Calculations on the (010) face of orthorhombic V₂Ru (space group Cmcm) (12.6 Å thin film) with vdW-DF (remark: doubtful: it includes the strain energy of another functional's geometry) yield a γ_surf of 2.23 J/m2.
With DFT (LDA), we obtain for the (101̄1) face of rhombohedral Mo₆Cr₇ (space group R3̄m) (12.3 Å thin film) (remark: doubtful: it includes the strain energy of another functional's geometry) a γ_surf of 3.59 J/m2.
With r2SCAN+D4, we obtain for the (10-10) surface of CuAuO2 (space group P63/mmc) (5.2 Å film) (remark: doubtful: it includes the strain energy of another functional's geometry) a γ_surf of 0.69 J/m2.
With BEEF-vdW, we obtain for the (100) face of orthorhombic CaMn₂NP (space group Cmcm) (7.1 Å thin film) (remark: doubtful: it includes the strain energy of another functional's geometry) a γ_surf of 1.59 J/m2.
Calculations on the (001) face of cubic PtSbTe (space group P2₁3) (9.8 Å thin film) with r2SCAN+SOC (remark: doubtful: it includes the strain energy of another functional's geometry) yield a γ_surf of 0.39 J/m2.
With N12, we obtain for the (001) face of monoclinic CoCrP₂ (space group P2₁/m) (5.8 Å thin film) (remark: doubtful: it includes the strain energy of another functional's geometry) a γ_surf of 2.52 J/m2.
Calculations on the (110) face of tetragonal ScZrRuIn (space group P4mm) (11.4 Å thin film) with DFT-PBEsol yield a γ_surf of 1.66 J/m2.
Calculations on the (100) surface of YCuO3 (space group Pnma) (12.4 Å film) with DFT-r2SCAN yield a γ_surf of 1.17 J/m2.
Calculations on the (101) face of tetragonal Sr₂BiF₂ (space group I4/mmm) (3.9 Å thin film) with r2SCAN+SOC yield a γ_surf of 0.59 J/m2.
Calculations on the (100) face of tetragonal CaRu₂C₂ (space group I4/mmm) (3.8 Å thin film) with TM (remark: doubtful: it includes the strain energy of another functional's geometry) yield a γ_surf of 1.68 J/m2.
With DFT-r2SCAN, we obtain for the (010) face of monoclinic ZrGeO₄ (space group P2₁/c) (4.7 Å thin film) a γ_surf of 1.18 J/m2.
With HISS, we obtain for the (0001) face of rhombohedral Ca₂Pd₆Si (space group R3̄m) (20.2 Å thin film) (remark: doubtful: it includes the strain energy of another functional's geometry) a γ_surf of 1.23 J/m2.
With DFT-PBEsol, we obtain for the (100) face of tetragonal Heusler MnRh₂Sb (6.1 Å thin film) a γ_surf of 1.69 J/m2.
Calculations on the (112̄0) face of trigonal PbCd₂STe₂ (space group P3m1) (4.7 Å thin film) with DFT-r2SCAN yield a γ_surf of 0.21 J/m2.
Calculations on the (112̄0) face of hexagonal Ti₂PBi (space group P6₃/mmc) (7.3 Å thin film) with r2SCAN+SOC (remark: doubtful: it includes the strain energy of another functional's geometry) yield a γ_surf of 1.41 J/m2.
Calculations on the (010) face of orthorhombic Ti₂GaGe₃ (space group Amm2) (10.9 Å thin film) with DFT-PBEsol yield a γ_surf of 1.93 J/m2.
With DFT-PBEsol, we obtain for the (010) face of orthorhombic ZnTiO₃ (space group Cmc2₁) (6.8 Å thin film) a γ_surf of 0.49 J/m2.
Calculations on the (110) face of tetragonal Ti₅Mo₃ (space group P4/mmm) (11.2 Å thin film) with DFT-r2SCAN yield a γ_surf of 2.18 J/m2.
With DFT (LDA), we obtain for the (001) face of orthorhombic UPt (space group Cmcm) (6.0 Å thin film) (remark: doubtful) a γ_surf of 1.85 J/m2.
Calculations on the (0001) surface of Ca3Sn (space group P63/mmc) (11.1 Å film) with DFT-PBEsol yield a γ_surf of 0.74 J/m2.
Calculations on the (112̄0) face of rhombohedral ordered Ga₀.₆Al₀.₄P₀.₄Sb₀.₆ (space group R3m) (8.3 Å thin film) with DFT-r2SCAN yield a γ_surf of 0.56 J/m2.
Calculations on the (101̄0) face of hexagonal AuBi (space group P6₃/mmc) (15.9 Å thin film) with DFT-r2SCAN yield a γ_surf of 0.47 J/m2.
With DFT-HSE06, we obtain for the (010) face of monoclinic Ca₅MgS₆ (space group C2/m) (11.8 Å thin film) a γ_surf of 0.93 J/m2.
Calculations on the (101̄0) face of trigonal RbK₂I₃ (space group P3̄m1) (13.1 Å thin film) with PET-MAD-S 1.6 (machine-learned potential) yield a γ_surf of 0.31 J/m2.
With DFT-r2SCAN, we obtain for the (100) face of triclinic Sn₂HgBi₂ (space group P1̄) (4.4 Å thin film) (remark: doubtful: it includes the strain energy of another functional's geometry) a γ_surf of 0.30 J/m2.
Calculations on the (100) face of tetragonal Ti₅WZn₂ (space group I4/mmm) (11.3 Å thin film) with PET-MAD-S 1.6 (machine-learned potential) yield a γ_surf of 2.10 J/m2.
Calculations on the (100) face of tetragonal Mg₄PdAl (space group I422) (6.7 Å thin film) with DFT-PBEsol yield a γ_surf of 0.98 J/m2.
With HSEsol, we obtain for the (001) surface of MgRhIn2 (space group Cmcm) (8.4 Å film) (remark: doubtful: it includes the strain energy of another functional's geometry) a γ_surf of 1.14 J/m2.
With PET-OMAD-S (machine-learned potential), we obtain for the (110) face of orthorhombic LaTaO₄ (space group Cmc2₁) (11.4 Å thin film) a γ_surf of 0.60 J/m2.
Calculations on the (112̄0) face of rhombohedral MgTi₂C (space group R3̄m) (6.1 Å thin film) with DFT-HSE06 (remark: doubtful: it includes the strain energy of another functional's geometry) yield a γ_surf of 2.28 J/m2.
Calculations on the (112̄0) face of rhombohedral YNi₄Ga₂Al (space group R3̄m) (8.0 Å thin film) with DFT-r2SCAN yield a γ_surf of 1.67 J/m2.
With DFT-r2SCAN, we obtain for the (010) face of monoclinic Ba₂CaIn₂Sb₄ (space group C2/m) (10.2 Å thin film) a γ_surf of 0.57 J/m2.